ScIn₂B₂N₅ [No. 8]; r²SCAN-L; computed min. direct gap 1.532 eV
C26H12F6P2S4 [P-1]; r²SCANh; computed min. direct gap 1.733 eV
C₂N₂O₆Se₂ [No. 15], lattice parameters set to C₂N₂O₆S₂ values; r²SCAN+D3(BJ); computed min. direct gap 3.623 eV
C3H6NSb [C2/c], at 3 GPa; DD-RSH-CAM; computed min. direct gap 5.176 eV
PtSnO₄ [No. 65]; hybrid DFT (HSE06); computed min. direct gap 1.486 eV
Si₆CSn₄Ge [No. 1]; MS-B86bl (remark: doubtful: the gap is so narrow that the bands may be crossed or inverted); computed min. direct gap 0.089 eV
In7GaSe5S3 [P3m1], at 4.5 GPa; HSE06+D3; computed min. direct gap 1.352 eV
NiAs-type BaO, biaxially strained by -2% in the (10-10) plane; DD-PBE0; computed min. direct gap 4.226 eV; vs measured: unstrained BaO (NaCl type, Fm-3m): smallest direct gap 3.98 eV (single crystal, 2 K, direct gap at X point)
HgCd₂BeS₄ [No. 121]; DFT (PBEsol); computed min. direct gap 1.180 eV
MgMoN2 [P63/mmc]; GW (G0W0 from HSE06); computed min. direct gap 2.430 eV
pyrite-type TiO₂ [No. 205]; GW (G0W0 from PBEsol); computed min. direct gap 3.104 eV; optical transition energy (median) 5.834 eV; vs measured: TiO2 (anatase, I41/amd): smallest direct gap 3.5 eV
CS₂ [No. 205], biaxially strained by +0.8% in the (001) plane; HSE06+D3; computed min. direct gap 4.490 eV; strain energy -0.009 meV/atom; mean in-plane normal stress in the tension-positive convention 0.045 GPa